compound; symmetry; case; theory; bulk modulus [GPa]
tetragonal MgPb4S3Se2; I4/mmm; -; GGA-PBEsol; 52
tetragonal ordered Hg0.25Zn0.75Se; P-4m2; -; GGA-PBEsol; 62
tetragonal Ca2TaPt4Si3; P-4m2; -; r²SCAN; 143
cubic Re3Si; Fm-3m; same cell size and shape as Ti3Si; GGA-PBEsol; 233
tetragonal Mn2SnSe4; I-42m; -; r²SCAN; 28
ZnNbF6; Fm-3m; -; GGA-PBEsol; 91
Fe2SiGe; P21; -; PET-OMat-S (machine-learned potential); 176
rhombohedral Cs3In3As2; R-3m; -; MACE-MPA-0 (machine-learned potential); 14
Al4NPAs2; P-4m2; -; BEEF-vdW; 86
Zr3Ir2RhAl3; P-62m; -; GGA-PBEsol; 172
tetragonal InMnGe; P4/nmm; -; GGA-PBEsol; 92
monoclinic Cd3Sn3S4Se2; C2/m; -; PET-MAD-S 1.6 (machine-learned potential); 57